Calculated properties

When Fe3PtB2 [Fmm2] (on the lattice of Fe3NiB2) is calculated with HISS, the density of states N(E) averaged over approximately EF ± 0.2 eV is 0.209 states/eV per atom, the spin polarization near EF is -6.59 % and the maximum local spin moment is 2.985 μ_B.
When monoclinic InAlTe3 [P2_1/m] is calculated with SCAN (remark: doubtful: it includes the strain energy of another functional's geometry), the enthalpy of formation is -0.38 eV per atom.
When Pb2ScNbO6 [P4/mmm] is calculated with PBEsol+U, the average volume per atom is 13.3 Å³/atom.
We ran DFT (PBEsol) on monoclinic LaGa2Cu3O6 [C2/m] (remark: doubtful: it relaxed to a cell whose proportions differ from the given one's by over 8%) and found that its me* is 0.54 m0.
We ran SCAN+rVV10 on orthorhombic Cs4CuAu2Ag [Pmm2] (remark: doubtful: it includes the strain energy of another functional's geometry) and found that its enthalpy of formation is -0.12 eV per atom.
We ran hybrid DFT (HSE06) on tetragonal MnCo2Ga3 [P4/mmm] (remark: doubtful: the cell isn't fully relaxed) and found that its magnetization M is 1.01 Bohr magnetons per atom.
We ran DFT (r2SCAN) on rhombohedral ZnMg3S3Se [R3m] (+1.5% biaxial strain in the (11-20) plane, other dimensions held) and found that its ⟨dNN⟩ is 2.445 Å, its minimum first-shell distance around Se is 2.536 Å and its d_max from Se to its first coordination shell is 2.602 Å.
We ran DFT (r2SCAN) on orthorhombic MgPd5 [Cmmm] (at 1.5 GPa) and found that its average volume per atom is 14.9 Å³/atom.
We ran DFT (PBEsol) on hexagonal NbPdSi [P6_3/mmc] and found that its average volume per atom is 14.9 Å³/atom.
We ran BEEF-vdW on rhombohedral ordered ScTe0.5S0.5 [R3m] (+2% biaxial strain in the (11-20) plane) and found that its Fermi-surface average of vF is 2.525 10⁵ m/s, its elastic strain energy is 8.037 meV per atom and its mean in-plane normal stress in the tension-positive convention is 3.000 GPa.
We ran DFT (PBEsol) on cubic Cu7Ge [Fm-3m] and found that its B0 is 158 GPa.
We ran mBEEF on hexagonal WCo5 [P-62m] and found that its enthalpy of formation is 0.10 eV per atom.
When C2Si3 [C2/m] is calculated with DFT (PBEsol), the enthalpy of formation is 0.29 eV per atom.
We ran DFT (LDA) on tetragonal K3In2Br5 [I4/mmm] and found that its reciprocal of the direction-averaged inverse hole effective mass is 0.307 m0.
When monoclinic Lu2TaNbO8 [P2] is calculated with DFT (r2SCAN), the me* is 4.13 m0.
When monoclinic CsO2F2 [C2/m] is calculated with DFT (PBEsol), the polycrystalline shear modulus in the Voigt-Reuss-Hill approximation is 1.92 GPa, the E_Hill is 5.40 GPa, the Poisson's ratio (Hill) is 0.407, the longitudinal sound velocity vl (polycrystalline) is 2.158 km s⁻¹, the shear sound speed (polycrystalline) is 0.856 km s⁻¹ and the θD^el is 97.82 K.
When orthorhombic KAu2PSe4 [I222] is calculated with GW (G0W0 from r2SCAN), the calculated band gap is 2.49 eV.
We ran PET-OMAD-S+D3(BJ) (machine-learned potential) on monoclinic ScSbSe3 [P2_1/m] (+2% uniaxial strain along [100], other dimensions held) and found that its frequency of the lowest Γ-point optical mode (negative values denote imaginary frequencies) is 51.22 cm⁻¹.
As measured, unstrained MoO3 (Pnma) has a static permittivity of 17 (at 1 kHz). We ran DFT (r2SCAN) on hexagonal molybdenum trioxide [P6_3] (+2.4% biaxial strain in the (10-10) plane, other dimensions held) and found that its static relative permittivity is 13.2.
We ran PBEsol on HSE06 bands + SOC on tetragonal GaAl2BN4 [I-4] (-3% biaxial strain in the (001) plane) and found that its electron mobility averaged over all directions at 300 K is 418.9 cm²/(V s), its average in-plane electron mobility at 300 K (strain plane) is 465.4 cm²/(V s), its electron mobility perpendicular to the strained plane at 300 K is 326.1 cm²/(V s), its isotropically averaged hole mobility (T = 300 K) is 73.72 cm²/(V s), its μh (strain-plane average, 300 K) is 76.92 cm²/(V s) and its mobility of holes along the normal to the strained plane at T = 300 K is 67.33 cm²/(V s).
We ran PBEsol on HSE06 bands + SOC on monoclinic GeSi3C3Sn [Cm] and found that its electron mobility averaged over all directions at 300 K is 1995 cm²/(V s), its average in-plane electron mobility at 300 K (strain plane) is 2127 cm²/(V s), its electron mobility perpendicular to the strained plane at 300 K is 1732 cm²/(V s), its isotropically averaged hole mobility (T = 300 K) is 555.2 cm²/(V s) and its μh (strain-plane average, 300 K) is 806.9 cm²/(V s).
Measurements on SiC (4H, P63mc) find a band gap of 3.26 eV (300 K). We ran QSGW on trigonal silicon carbide [P3m1] and found that its calculated band gap is 3.00 eV.
We ran vdW-DF-cx on monoclinic Al2In2NP3 [Cm] (remark: doubtful: the gap is so narrow that the bands may be crossed or inverted) and found that its calculated band gap is 0.04 eV.
We ran r2SCAN+D4 on KS8 [I-4m2] and found that its average volume per atom is 28.3 Å³/atom.